Simulation summary

Ge-substituted rutile TiO<sub>2</sub> (1 Ge_Ti per 8-f.u. cell), film of Cm symmetry, (110) orientation, epitaxially clamped to RuO<sub>2</sub> | r²SCAN+rVV10 (remark: not checked against measurements; for one orientation of the dopants) | average bond length d<sub>av</sub> of Ti: 1.959 Å | minimum Ti bond distance d<sub>min</sub>: 1.855 Å | effective number of nearest neighbors around Ti: 5.7 | maximum Ti displacement from the ideal position: 0.17 Å | average bond length d<sub>av</sub> of Ge: 1.918 Å | minimum Ge bond distance d<sub>min</sub>: 1.898 Å
rutile TiO<sub>2</sub>–SiO<sub>2</sub> with (100) superlattice ordering, 2 and 2 cation planes in turn, stress-free, space group Pmn21 | r²SCAN+rVV10 (remark: not checked against measurements) | average bond length d<sub>av</sub> of Ti: 1.927 Å | minimum Ti bond distance d<sub>min</sub>: 1.877 Å | effective number of nearest neighbors around Ti: 5.8 | maximum Ti displacement from the ideal position: 0.13 Å | average bond length d<sub>av</sub> of Si: 1.804 Å | minimum Si bond distance d<sub>min</sub>: 1.775 Å
rutile polymorph of TiO<sub>2</sub>, (001)-oriented film under -2% biaxial strain, space group P42/mnm | r²SCAN+rVV10 (remark: not checked against measurements) | average bond length d<sub>av</sub> of Ti: 1.941 Å | minimum Ti bond distance d<sub>min</sub>: 1.931 Å | effective number of nearest neighbors around Ti: 6 | maximum Ti displacement from the ideal position: 0.00 Å | maximum O displacement from the ideal position: 0.01 Å
Sr/Ta co-substituted rutile TiO<sub>2</sub> (1 Sr and 2 Ta per 8 f.u., each replacing one Ti), lowest-energy configuration in the search, zero-stress geometry, symmetry Cm | r²SCAN+rVV10 (remark: not checked against measurements) | average bond length d<sub>av</sub> of Ti: 1.913 Å | minimum Ti bond distance d<sub>min</sub>: 1.761 Å | effective number of nearest neighbors around Ti: 4.9 | maximum Ti displacement from the ideal position: 0.42 Å | average bond length d<sub>av</sub> of Ta: 1.964 Å | minimum Ta bond distance d<sub>min</sub>: 1.860 Å
anatase TiO<sub>2</sub> supercell of 8 formula units with 2 Ti replaced by Dy and 1 O vacancy, lowest in energy of the arrangements tried, cell shape and volume relaxed, space group P1 | r²SCAN+rVV10 (remark: not checked against measurements; the anatase cell is probably only metastable; the anatase cell is partly reconstructed) | average bond length d<sub>av</sub> of Ti: 1.900 Å | effective number of nearest neighbors around Ti: 4.9 | average bond length d<sub>av</sub> of Dy: 2.263 Å | effective number of nearest neighbors around Dy: 6.4
rutile TiO2 with 4 F for O and 1 Ti vacancy in 8 formula units, lowest arrangement found, stress-free, space group C2/m | r²SCAN+rVV10 (remark: not checked against measurements) | average bond length d<sub>av</sub> of Ti: 1.929 Å | minimum Ti bond distance d<sub>min</sub>: 1.783 Å | effective number of nearest neighbors around Ti: 5.6 | maximum Ti displacement from the ideal position: 0.17 Å | maximum O displacement from the ideal position: 0.13 Å | maximum F displacement from the ideal position: 0.21 Å
anatase-phase TiO<sub>2</sub> with 1 Ti replaced by Mg and 2 O replaced by F in a cell of 8 formula units, lowest-energy configuration in the search, zero-stress geometry, symmetry Cm | r²SCAN+rVV10 (remark: not checked against measurements) | average bond length d<sub>av</sub> of Ti: 1.934 Å | effective number of nearest neighbors around Ti: 5.7 | average bond length d<sub>av</sub> of Mg: 2.005 Å | effective number of nearest neighbors around Mg: 5.8
rutile polymorph of TiO<sub>2</sub>, coherent (001) epilayer on WO<sub>2</sub> substrate, SG I-4 | r²SCAN+rVV10 (remark: not checked against measurements) | average bond length d<sub>av</sub> of Ti: 1.919 Å | minimum Ti bond distance d<sub>min</sub>: 1.831 Å | effective number of nearest neighbors around Ti: 4.8 | maximum Ti displacement from the ideal position: 0.27 Å | maximum O displacement from the ideal position: 0.10 Å
anatase TiO2 with 5 Zr for Ti in 8 formula units, one quasi-random cell, stress-free, space group P2 | r²SCAN+rVV10 (remark: not checked against measurements) | average bond length d<sub>av</sub> of Ti: 1.967 Å | minimum Ti bond distance d<sub>min</sub>: 1.927 Å | effective number of nearest neighbors around Ti: 5.9 | maximum Ti displacement from the ideal position: 0.06 Å | average bond length d<sub>av</sub> of Zr: 2.079 Å | minimum Zr bond distance d<sub>min</sub>: 2.028 Å
α-PbO2-type TiO2 with 2 B for Ti and 1 O vacancy in 8 formula units, lowest arrangement found, stress-free, space group P1 | r²SCAN+rVV10 (remark: not checked against measurements; the α-PbO2-type cell is probably only metastable; the α-PbO2-type cell is partly reconstructed; the α-PbO2-type cell's phonons weren't tested) | average bond length d<sub>av</sub> of Ti: 1.919 Å | effective number of nearest neighbors around Ti: 5.2 | average bond length d<sub>av</sub> of B: 1.426 Å | effective number of nearest neighbors around B: 3.4
anatase TiO<sub>2</sub> supercell of 16 formula units with 2 Ti replaced by Bi and 1 O vacancy, space group P-1, lowest-energy configuration sampled, fully relaxed at zero pressure | r²SCAN+rVV10 (remark: not checked against measurements; the anatase cell is partly reconstructed) | average bond length d<sub>av</sub> of Ti: 1.937 Å | minimum Ti bond distance d<sub>min</sub>: 1.794 Å | effective number of nearest neighbors around Ti: 5.6 | maximum Ti displacement from the ideal position: 0.36 Å | average bond length d<sub>av</sub> of Bi: 2.226 Å | minimum Bi bond distance d<sub>min</sub>: 2.168 Å
anatase TiO<sub>2</sub>:Ga,H (1 Ga replacing Ti, 1 interstitial H, 8-formula-unit cell), lowest in energy of the arrangements tried, cell shape and volume relaxed, space group P1 | r²SCAN+rVV10 (remark: not checked against measurements) | average bond length d<sub>av</sub> of Ti: 1.944 Å | effective number of nearest neighbors around Ti: 5.9 | average bond length d<sub>av</sub> of Ga: 1.966 Å | effective number of nearest neighbors around Ga: 6 | average bond length d<sub>av</sub> of H: 0.979 Å | effective number of nearest neighbors around H: 1
anatase TiO2 with 1 La for Ti and 1 Ta for Ti in 16 formula units, lowest arrangement found, stress-free, space group C2 | r²SCAN+rVV10 (remark: not checked against measurements) | average bond length d<sub>av</sub> of Ti: 1.933 Å | minimum Ti bond distance d<sub>min</sub>: 1.713 Å | effective number of nearest neighbors around Ti: 5.6 | maximum Ti displacement from the ideal position: 0.30 Å | average bond length d<sub>av</sub> of Ta: 1.981 Å | minimum Ta bond distance d<sub>min</sub>: 1.950 Å
α-PbO2-type TiO2 with 2 Lu for Ti and 1 O vacancy in 12 formula units, lowest arrangement found, stress-free, space group P1 | r²SCAN+rVV10 (remark: not checked against measurements; the α-PbO2-type cell is partly reconstructed; the α-PbO2-type cell's phonons weren't tested) | average bond length d<sub>av</sub> of Ti: 1.921 Å | effective number of nearest neighbors around Ti: 5.2 | average bond length d<sub>av</sub> of Lu: 2.197 Å | effective number of nearest neighbors around Lu: 6.1
Sc-substituted rutile TiO<sub>2</sub> with interstitial lithium (8-f.u. supercell, 1 Sc_Ti, 1 Li_i), lowest in energy of the arrangements tried, cell shape and volume relaxed, space group P1 | r²SCAN+rVV10 (remark: not checked against measurements) | average bond length d<sub>av</sub> of Ti: 1.945 Å | minimum Ti bond distance d<sub>min</sub>: 1.812 Å | effective number of nearest neighbors around Ti: 5.6 | maximum Ti displacement from the ideal position: 0.28 Å | average bond length d<sub>av</sub> of Sc: 2.088 Å | minimum Sc bond distance d<sub>min</sub>: 2.060 Å
Ga/P co-substituted anatase TiO<sub>2</sub> with 1 Ga and 1 P on the Ti sublattice per 8 f.u., lowest in energy of the arrangements tried, cell shape and volume relaxed, space group P1 | r²SCAN+rVV10 (remark: not checked against measurements) | average bond length d<sub>av</sub> of Ti: 1.917 Å | effective number of nearest neighbors around Ti: 5.3 | average bond length d<sub>av</sub> of Ga: 1.844 Å | effective number of nearest neighbors around Ga: 3.8 | average bond length d<sub>av</sub> of P: 1.551 Å | effective number of nearest neighbors around P: 4
Sn-substituted rutile TiO<sub>2</sub> (1 Sn_Ti per 8-f.u. cell), (110) thin film, +2% in-plane biaxial strain, Cm symmetry | r²SCAN+rVV10 (remark: not checked against measurements) | average bond length d<sub>av</sub> of Ti: 1.953 Å | minimum Ti bond distance d<sub>min</sub>: 1.819 Å | effective number of nearest neighbors around Ti: 5.5 | maximum Ti displacement from the ideal position: 0.23 Å | average bond length d<sub>av</sub> of Sn: 2.061 Å | minimum Sn bond distance d<sub>min</sub>: 2.055 Å
rutile TiO2 with 2 La for Ti and 1 O vacancy in 8 formula units, lowest arrangement found, (110) film at 0% biaxial strain, space group P1 | r²SCAN+rVV10 (remark: not checked against measurements; the rutile cell is partly reconstructed; for one orientation of the dopants) | average bond length d<sub>av</sub> of Ti: 1.895 Å | minimum Ti bond distance d<sub>min</sub>: 1.730 Å | effective number of nearest neighbors around Ti: 4.8 | maximum Ti displacement from the ideal position: 0.75 Å | average bond length d<sub>av</sub> of La: 2.414 Å | minimum La bond distance d<sub>min</sub>: 2.313 Å
anatase TiO2 with 1 Bi for Ti and 1 Ta for Ti in 8 formula units, lowest arrangement found, stress-free, space group P1 | r²SCAN+rVV10 (remark: not checked against measurements) | average bond length d<sub>av</sub> of Ti: 1.937 Å | minimum Ti bond distance d<sub>min</sub>: 1.765 Å | effective number of nearest neighbors around Ti: 5.6 | maximum Ti displacement from the ideal position: 0.36 Å | average bond length d<sub>av</sub> of Bi: 2.291 Å | minimum Bi bond distance d<sub>min</sub>: 2.203 Å
anatase TiO2 with 1 B for Ti and 1 Ta for Ti in 8 formula units, lowest arrangement found, stress-free, space group P1 | r²SCAN+rVV10 (remark: not checked against measurements) | average bond length d<sub>av</sub> of Ti: 1.940 Å | minimum Ti bond distance d<sub>min</sub>: 1.804 Å | effective number of nearest neighbors around Ti: 5.7 | maximum Ti displacement from the ideal position: 0.15 Å | average bond length d<sub>av</sub> of B: 1.380 Å | minimum B bond distance d<sub>min</sub>: 1.362 Å
rutile TiO2, (001) film strained 25% of the way to the lattice of SnO2, space group I212121 | r²SCAN+rVV10 (remark: not checked against measurements; its symmetry isn't settled) | average bond length d<sub>av</sub> of Ti: 1.957 Å | minimum Ti bond distance d<sub>min</sub>: 1.911 Å | effective number of nearest neighbors around Ti: 5.9 | maximum Ti displacement from the ideal position: 0.06 Å | maximum O displacement from the ideal position: 0.00 Å
anatase TiO2 with 1 Y for Ti and 1 Ta for Ti in 16 formula units, lowest arrangement found, stress-free, space group P1 | r²SCAN+rVV10 (remark: not checked against measurements) | average bond length d<sub>av</sub> of Ti: 1.946 Å | effective number of nearest neighbors around Ti: 5.8 | average bond length d<sub>av</sub> of Y: 2.163 Å | effective number of nearest neighbors around Y: 5.8 | average bond length d<sub>av</sub> of Ta: 1.975 Å | effective number of nearest neighbors around Ta: 5.9
Zn-doped anatase TiO<sub>2</sub> with 2 Zn substituting for Ti and 2 oxygen vacancies per 8 formula units, lowest in energy of the arrangements tried, cell shape and volume relaxed, space group P21 | r²SCAN+rVV10 (remark: not checked against measurements; the anatase cell is probably only metastable; the anatase cell is partly reconstructed) | average bond length d<sub>av</sub> of Ti: 1.877 Å | effective number of nearest neighbors around Ti: 4.6 | average bond length d<sub>av</sub> of Zn: 2.005 Å | effective number of nearest neighbors around Zn: 4.5
anatase TiO2 with 1 Sr for Ti and 1 O vacancy in 16 formula units, lowest arrangement found, stress-free, space group Pm | r²SCAN+rVV10 (remark: not checked against measurements) | average bond length d<sub>av</sub> of Ti: 1.928 Å | minimum Ti bond distance d<sub>min</sub>: 1.716 Å | effective number of nearest neighbors around Ti: 5.5 | maximum Ti displacement from the ideal position: 0.29 Å | average bond length d<sub>av</sub> of Sr: 2.407 Å | minimum Sr bond distance d<sub>min</sub>: 2.333 Å
rutile TiO<sub>2</sub>–HfO<sub>2</sub> with (100) superlattice ordering, alternating blocks of 3 and 3 cation layers, unstressed cell, SG P2 | r²SCAN+rVV10 (remark: not checked against measurements) | average bond length d<sub>av</sub> of Ti: 1.941 Å | minimum Ti bond distance d<sub>min</sub>: 1.852 Å | effective number of nearest neighbors around Ti: 5.2 | maximum Ti displacement from the ideal position: 0.25 Å | average bond length d<sub>av</sub> of Hf: 2.069 Å | minimum Hf bond distance d<sub>min</sub>: 2.058 Å
anatase TiO2 with 1 Sb for Ti and 1 N for O in 8 formula units, lowest arrangement found, stress-free, space group Cm | r²SCAN+rVV10 (remark: not checked against measurements) | average bond length d<sub>av</sub> of Ti: 1.952 Å | minimum Ti bond distance d<sub>min</sub>: 1.863 Å | effective number of nearest neighbors around Ti: 5.9 | maximum Ti displacement from the ideal position: 0.10 Å | average bond length d<sub>av</sub> of Sb: 1.987 Å | minimum Sb bond distance d<sub>min</sub>: 1.952 Å
anatase TiO<sub>2</sub> supercell of 8 formula units with 2 Ti replaced by In and 1 O vacancy, lowest in energy of the arrangements tried, cell shape and volume relaxed, space group P1 | r²SCAN+rVV10 (remark: not checked against measurements; the anatase cell is probably only metastable; the anatase cell is partly reconstructed) | average bond length d<sub>av</sub> of Ti: 1.904 Å | minimum Ti bond distance d<sub>min</sub>: 1.696 Å | effective number of nearest neighbors around Ti: 4.8 | maximum Ti displacement from the ideal position: 0.68 Å | average bond length d<sub>av</sub> of In: 2.154 Å | minimum In bond distance d<sub>min</sub>: 2.053 Å
rutile-type TiO<sub>2</sub> incorporating 1 Mg on the Ti sublattice and 1 Mg in the interstices per 8 formula units, lowest in energy of the arrangements tried, cell shape and volume relaxed, space group P1 | r²SCAN+rVV10 (remark: not checked against measurements) | average bond length d<sub>av</sub> of Ti: 1.913 Å | minimum Ti bond distance d<sub>min</sub>: 1.793 Å | effective number of nearest neighbors around Ti: 5.1 | maximum Ti displacement from the ideal position: 0.48 Å | average bond length d<sub>av</sub> of Mg: 2.043 Å | minimum Mg bond distance d<sub>min</sub>: 1.977 Å
anatase TiO<sub>2</sub> with 1 Ti replaced by Ce in a supercell of 8 formula units, stress-free, space group Cmm2 | r²SCAN+rVV10 (remark: not checked against measurements; functionals give different space groups) | average bond length d<sub>av</sub> of Ti: 1.940 Å | minimum Ti bond distance d<sub>min</sub>: 1.814 Å | effective number of nearest neighbors around Ti: 5.7 | maximum Ti displacement from the ideal position: 0.29 Å | average bond length d<sub>av</sub> of Ce: 2.206 Å | minimum Ce bond distance d<sub>min</sub>: 2.148 Å
Mg/W co-substituted anatase TiO<sub>2</sub> with 1 Mg and 1 W on the Ti sublattice per 8 f.u., space group P-42m, lowest-energy configuration sampled, fully relaxed at zero pressure | r²SCAN+rVV10 (remark: not checked against measurements) | average bond length d<sub>av</sub> of Ti: 1.945 Å | effective number of nearest neighbors around Ti: 5.9 | average bond length d<sub>av</sub> of Mg: 2.034 Å | effective number of nearest neighbors around Mg: 6 | average bond length d<sub>av</sub> of W: 1.905 Å | effective number of nearest neighbors around W: 5.8
anatase TiO2 with 1 Hf for Ti in 8 formula units, (101) film at -2% biaxial strain, space group Cm | r²SCAN+rVV10 (remark: not checked against measurements) | average bond length d<sub>av</sub> of Ti: 1.937 Å | minimum Ti bond distance d<sub>min</sub>: 1.868 Å | effective number of nearest neighbors around Ti: 5.9 | maximum Ti displacement from the ideal position: 0.12 Å | average bond length d<sub>av</sub> of Hf: 2.039 Å | minimum Hf bond distance d<sub>min</sub>: 2.003 Å
V/N co-substituted anatase TiO<sub>2</sub> with 2 V on the Ti sublattice and 2 N on the O sublattice per 8 f.u., lowest in energy of the arrangements tried, cell shape and volume relaxed, space group P21 | r²SCAN+rVV10 (remark: not checked against measurements) | average bond length d<sub>av</sub> of Ti: 1.944 Å | minimum Ti bond distance d<sub>min</sub>: 1.878 Å | effective number of nearest neighbors around Ti: 5.8 | maximum Ti displacement from the ideal position: 0.12 Å | average bond length d<sub>av</sub> of V: 1.814 Å | minimum V bond distance d<sub>min</sub>: 1.657 Å